{"formula": "CdZn2STe2", "sg": "I-4m2", "xc": "r2SCAN", "remark": "without LO-TO splitting", "maximum zone-center phonon frequency (no LO-TO splitting) [cm^-1]": 256}